crystal, symmetry, system, theory, result
magnesium iodate, "P2_1, monoclinic", temperature: 600 K, DFT (r2SCAN), lattice thermal conductivity (κl) along [100] 1.7 W/(m K); phonon thermal conductivity along b 0.95 W/(m K); lattice part of the thermal conductivity along c 1.6 W/(m K)
Pr3Si2O8Cl, "C2/c, monoclinic", -, DFT (r2SCAN), isochoric specific heat capacity (298 K) 0.397 J g⁻¹ K⁻¹